Calculations on Mg2CrO4 (space group C2/c, monoclinic) with r2SCAN+U yield a formation enthalpy of -2.61 eV atom⁻¹. With DFT (r2SCAN), we obtain for SrThN2 (space group P63/mmc, hexagonal) an effective mass of holes in the a–b plane of 0.79 m_e and a hole effective mass along the c axis of 1.1 m_e. With r2SCAN+rVV10, we obtain for C22H24N2NiO8 (space group P-1, triclinic) a 11 component of the elastic stiffness tensor in Voigt notation of 51.6 GPa, a 12 component of the elastic stiffness tensor in Voigt notation of 20.6 GPa, a 13 component of the elastic stiffness tensor in Voigt notation of 41.1 GPa, a 22 component of the elastic stiffness tensor in Voigt notation of 27.6 GPa, a 23 component of the elastic stiffness tensor in Voigt notation of 19.9 GPa and a 33 component of the elastic stiffness tensor in Voigt notation of 79.8 GPa. With r2SCAN+U, we obtain for Ca2NiNbO6 (space group P21/m, monoclinic) a logarithmic volume derivative of the magnetic moment of 1.72 and a bulk modulus −V(∂P/∂V) of 157 GPa. With r2SCAN+U, we obtain for Mg4MnO5 (space group C2/m, monoclinic) a 46 component of the elastic stiffness tensor in Voigt notation of 15.9 GPa. Calculations on Cu2PuBr6 (space group P21/c) with r2SCAN+rVV10 yield an effective mass of electrons of 11.00 m_e. Calculations on Cs3LiU2Se6 (space group C2/m, monoclinic) with r2SCAN+rVV10 yield an abs(m_spin) on U (SOC) of 1.89 Bohr magnetons and a total m_s (with SOC) of 3.77 μB per formula unit. Calculations on BaSrNi4Ge2 (space group P-6m2) with DFT (r2SCAN) yield a DOS(E_F) of 0.63 per eV per atom.